Calculated properties

VASP (PBEsol with hybrid band edges) run on GaAs with 10^18.85 beryllium dopant atoms per cubic centimetre, synthesized at 650 °C with the anion share set to 0.5 (remark: in holes, at the solubility limit) finished: log10 of the doping limit per cubic centimeter = 19.66
HSE (33% exact exchange) defect energies in mass action run on SnSe, doped with 10^18.92 cm⁻³ Na, grown at 350 °C with anion share 1 (remark: in holes, at the solubility limit) finished: log10 of the doping limit per cubic centimeter = 19.03
VASP (PBEsol) run on germanium containing 10^19.55 gallium atoms per cm³ and grown at 900 °C (remark: in holes, at the solubility limit) finished: log10 of the doping limit per cubic centimeter = 20.96
HSE (33% exact exchange) defect energies in mass action run on ZnTe, doped with 10^16.3 cm⁻³ Li and 10^20.7 cm⁻³ S, grown at 770 °C with anion share 0.96 (remark: in holes, at the solubility limit) finished: log10 of the doping limit per cubic centimeter = 19.44